First-principles data

We ran r2SCAN on non-crystalline W0.59Ir0.31Al0.1 (remark: a learned potential made the glass) and found that its density is 18.06 g/cm³, its CN_avg is 12.3, its average bond distance is 2.817 Å and its formation energy is 0.0438 eV atom⁻¹.
We ran r2SCAN on amorphous Al$_2$O$_3$-HfO$_2$-La$_2$O$_3$ (37.4 mol% HfO$_2$ and 15.4 mol% La$_2$O$_3$, balance Al$_2$O$_3$) (remark: a learned potential made the glass) and found that its static k value is 13.4.